Compound & Space group & Functional & Result \\
\hline
NdMnSbO & P4/nmm & DFT-r2SCAN & electron density of states mass 4.3 m_e; effective density of conduction states at 300 K 2.3e+20 per cm³; distance to the next conduction band of its spin 0.00 eV; hole mass 0.53 m_e; hole density of states mass 2.8 m_e; effective density of valence states at 300 K 1.2e+20 per cm³ \\
Zn$_2$CoCl$_6$ & C2/c & r2SCAN+U+rVV10 & electron density of states mass 20 m_e; effective density of conduction states at 300 K 2.3e+21 per cm³; distance to the next conduction band of its spin 0.01 eV; hole mass 12 m_e; hole density of states mass 13 m_e; effective density of valence states at 300 K 1.1e+21 per cm³ \\
Rb$_2$F$_3$ & Cmc2$_1$ & DFT-r2SCAN & electron density of states mass 9.2 m_e; effective density of conduction states at 300 K 7e+20 per cm³; distance to the next conduction band of its spin 0.00 eV; hole mass 8.1 m_e; hole density of states mass 12 m_e; effective density of valence states at 300 K 1.1e+21 per cm³ \\
Si2H6S & Pbcn & r2SCAN+rVV10 & electron density of states mass 1.1 m_e; effective density of conduction states at 300 K 2.8e+19 per cm³; distance to the next conduction band 0.02 eV; hole mass 8.7 m_e; hole density of states mass 8.6 m_e; effective density of valence states at 300 K 6.3e+20 per cm³ \\
RbKSiTe2S & C2/m & r2SCAN+rVV10 & electron density of states mass 0.88 m_e; effective density of conduction states at 300 K 2.1e+19 per cm³; distance to the next conduction band 0.63 eV; hole mass 1.5 m_e; hole density of states mass 1.7 m_e; effective density of valence states at 300 K 5.6e+19 per cm³ \\
BaTi11O20 & P-1 & r2SCAN+U & electron density of states mass 7.3 m_e; effective density of conduction states at 300 K 4.9e+20 per cm³; distance to the next conduction band of its spin 0.01 eV; hole density of states mass 12 m_e; effective density of valence states at 300 K 9.9e+20 per cm³; distance to the next valence band of its spin 0.06 eV \\
K2ThBr6 & P21/c & r2SCAN+rVV10 & electron density of states mass 26 m_e; effective density of conduction states at 300 K 3.4e+21 per cm³; distance to the next conduction band 0.00 eV; hole mass 7.2 m_e; hole density of states mass 14 m_e; effective density of valence states at 300 K 1.3e+21 per cm³ \\
C$_{26}$H$_{34}$O$_8$ & P1 & r2SCAN+rVV10 & electron density of states mass 21 m_e; effective density of conduction states at 300 K 2.4e+21 per cm³; distance to the next conduction band 0.23 eV; hole mass 30 m_e; hole density of states mass 9.9 m_e; effective density of valence states at 300 K 7.8e+20 per cm³ \\
Cs$_3$AgMg$_2$Cl$_8$ & P$\bar{3}$m1 & r2SCAN+rVV10 & electron density of states mass 0.49 m_e; effective density of conduction states at 300 K 8.5e+18 per cm³; distance to the next conduction band 1.62 eV; hole mass 9.0 m_e; hole density of states mass 21 m_e; effective density of valence states at 300 K 2.4e+21 per cm³ \\
Y2HfO5 & Pnma & DFT-r2SCAN & electron density of states mass 0.81 m_e; effective density of conduction states at 300 K 1.8e+19 per cm³; distance to the next conduction band 0.00 eV; hole mass 2.8 m_e; hole density of states mass 4.2 m_e; effective density of valence states at 300 K 2.2e+20 per cm³ \\
CsPHSe$_3$ & C2/m & r2SCAN+rVV10 & electron density of states mass 0.84 m_e; effective density of conduction states at 300 K 1.9e+19 per cm³; distance to the next conduction band 0.10 eV; hole mass 0.93 m_e; hole density of states mass 1.1 m_e; effective density of valence states at 300 K 2.7e+19 per cm³ \\
K$_2$Li$_2$ThO$_4$ & C2/m & DFT-r2SCAN & electron density of states mass 0.56 m_e; effective density of conduction states at 300 K 1e+19 per cm³; distance to the next conduction band 0.99 eV; hole mass 3.6 m_e; hole density of states mass 5.4 m_e; effective density of valence states at 300 K 3.1e+20 per cm³ \\
C$_{16}$H$_{26}$O$_2$S$_2$ & P$\bar{1}$ & r2SCAN+rVV10 & electron density of states mass 3.3 m_e; effective density of conduction states at 300 K 1.5e+20 per cm³; distance to the next conduction band 0.27 eV; hole mass 14 m_e; hole density of states mass 9.9 m_e; effective density of valence states at 300 K 7.8e+20 per cm³ \\
Na4PuO4(OH)3·2H2O & P-1 & DFT-r2SCAN & electron density of states mass 14 m_e; effective density of conduction states at 300 K 1.3e+21 per cm³; distance to the next conduction band of its spin 0.00 eV; distance to the conduction bottom of the other spin 0.07 eV; hole mass 42 m_e; hole density of states mass 19 m_e \\
CaPu$_2$Cl$_8$ & C2/m & r2SCAN+rVV10 & electron density of states mass 33 m_e; effective density of conduction states at 300 K 4.7e+21 per cm³; distance to the next conduction band of its spin 0.00 eV; hole density of states mass 27 m_e; effective density of valence states at 300 K 3.6e+21 per cm³; distance to the next valence band of its spin 0.00 eV \\
CHLiO$_2$ & C2/c & r2SCAN+rVV10 & electron density of states mass 4.0 m_e; effective density of conduction states at 300 K 2e+20 per cm³; distance to the next conduction band 0.00 eV; hole mass 24 m_e; hole density of states mass 14 m_e; effective density of valence states at 300 K 1.3e+21 per cm³ \\